| compound | symmetry | case | functional | remark | result |
|---|---|---|---|---|---|
| clean TiN(100) | - | MoF6 adsorbed on a full inhibitor layer of acetic acid (bound by AcOH → C2H3O2* + ½ H2; 5.6 per nm²), surface cell area 1.78 nm², p = 10 Pa | transition-state theory on r²SCAN+rVV10 | not checked against measurements; each molecule is taken to wait as the bound ion; the adsorbed precursor is ionized, so this holds only at about one per cell; with estimated vibrations | base-10 logarithm of the equilibrium fractional coverage of the intact adsorbate at 400 °C, without reactions 0.0 |
| monoclinic Ga₂O₃ | - | interstitial hydrogen atom complexed with a gallium vacancy defect (Hᵢ–Vac_Ga), charge -1, spin 1/2, on the Ga site with 4 O at a mean 1.84 Å, about Cs symmetry, nucleus: Ga with 4 O at 1.83 to 1.87 Å, 3.24 Å from the atom with the most spin, mean of 2 alike | DFT-HSE06 | the isotropic part lacks core polarization | isotropic hf interaction constant a of ⁶⁹Ga -3.08 MHz; Ga-69 dipolar hyperfine constant A_dip (A∥ = A_iso + 2A_dip) 0.42 MHz |
| amorphous InGaZnO_x (In/Ga/Zn molar ratio 1/2/1) | - | O atom (neighbours In at 2.05 Å (which has 5 O), In at 2.09 Å (6 O), Zn at 2.10 Å (4 O), In at 2.56 Å (5 O); 2.44 Å from the defect) at interstitial H (charge -1; as H on metal; nearest metals Zn at 1.7 Å, In at 2.0 Å, In at 2.6 Å, Zn at 3.0 Å and Ga at 3.1 Å) | DFT-r2SCAN | not checked against measurements; a learned potential made the glass; usually not the lowest form at this charge; without the cell's charged background, about 0.2 eV higher per unit of positive charge; with the core hole its sign may differ | initial-state O 1s binding energy relative to the average for oxygen in the defect-free film -0.53 eV; change in the atom's initial-state O 1s binding energy on introducing the defect -0.81 eV |
| [Ru(H₂O)₆]3+ in water | - | octahedral structure, 2S + 1 = 2 | B3LYP-D4/C-PCM with no outer waters | - | highest normal-mode frequency (harmonic) 3772 cm⁻¹ |
| the second transition state in the aqueous cleavage of the Si-Ge bond of SiF3-GeH3 (a cluster model of SiGe) by HF | - | 3 further explicit waters, etchant at 1 mol/L, associative path; at this point: Si-Ge breaks | B3LYP-D4/C-PCM | - | silicon–germanium separation along the bond to the leaving group 3.283 angstrom; imag. freq. (abs. value) 123 cm⁻¹ |
| ZnInGaO₄ | R3m | lanthanum at the gallium position (La_Ga) | DFT-r2SCAN | - | QTAIM charge of the La atom with the defect in the 0 charge state 2.07 e |
| clean Rh(111) surface | - | N atom (in C8H24N4Ta; bonded to 2 C and Ta, and to Rh of the surface; one of 2 alike) of reacted Ta(NMe2)5 (split into C8H24N4Ta (on Rh) and C2H6N (on Rh)), θ = 1.01 nm⁻² | r²SCAN+rVV10 | other products may be lower | shortest N-C bond distance 1.46 angstrom; maximum N–C bond length 1.47 angstrom; N-Ta bond distance 2.34 angstrom; N–Rh bond length to the surface 2.09 angstrom; z − z(top heavy atom of the adsorbate-free surface) 2.3 angstrom |
| amorphous InGaZnO_x (In/Ga/Zn molar ratio 1/3/2) | - | O atom (bonded to 2 Ga and 2 Zn at 1.89 to 2.25 Å), pristine structure from quench run 4 | HSE06 on r²SCAN geometries | such values missed their lab check; a learned potential made the glass | ¹⁷O C_Q -2.51 MHz |
| clean W(110) surface | - | reaction MoOCl4 → MoOCl3* + Cl* at a full inhibitor layer of butylphosphonic acid (bound by BuPO3H2 → PC4H10O3* + ½ H2; 5.4 per nm²), 1.48 nm² surface unit cell | optB88-vdW//r²SCAN+rVV10 | not checked against measurements; the inhibitors move aside, over an unknown barrier; the top may be a constrained point on the way into the layer | energy of the transition state with respect to the separated reactants -0.69 eV |
| Al7BN8 | Cm | Mo on Al's site, an ordered alloy, on the 4b site with 4 N neighbours at a mean 1.90 Å | DD-RSH-CAM | - | zero-phonon line for electron capture in charge state +2 3.29 eV; relaxation energy for electron capture in charge state +2 0.71 eV; ⟨ħω⟩ (e⁻ capture, initial q = +2) 104 meV; classical energy barrier to non-radiative electron capture by the defect in charge state +2 2.33 eV; luminescence band maximum for radiative capture of an electron by the defect with charge +2 2.58 eV; emission linewidth at room temperature for electron capture by the +2 charge state 0.65 eV |
| a-SiO₂ (4.1 OH/nm²) | - | reaction O-[C3H9Si]* + RuCpEt(CO)2 → O-Ru(C5H5)(CO)2* + [C3H9Si]Et (RuCpEt(CO)2 = dicarbonyl(cyclopentadienyl)(ethyl)ruthenium) at a full inhibitor layer of (dimethylamino)trimethylsilane (bound by SiMe3(NMe2) + H* → SiC3H9* + C2H7N; 2.8 per nm²), less one molecule per cell,, 1.45 nm² surface unit cell | HSE06-D3(BJ)//r²SCAN+rVV10 | not checked against measurements; from a constrained structure, not a true saddle; one patch of a glass that a learned potential made; the slab has a lower form | energy of the transition state with respect to the separated reactants 4.46 eV; activation barrier from the adsorbed state 5.26 eV |
| reaction step from Al(CH₃)₃Cl* and MoOCl₃* to Al(CH₃)₂Cl* and MoO(CH₃)Cl₃* on the Mo(321) facet | - | - | optB88-vdW//rev-vdW-DF2 | this method puts whole depositions too far uphill | reaction energy for separately adsorbed reactants and products -0.35 eV |